First-principles data

When Lu2CBr (P63/mmc) is calculated with r2SCAN (remark: the crystal is unstable), the energy given off on taking up solid Mg is 0.00 eV per atom.
We ran r2SCAN on Ca2NBr (calcium nitride bromide) (R-3m, No. 166) and found that its energy given off on taking up solid Mg is 0.00 eV per atom.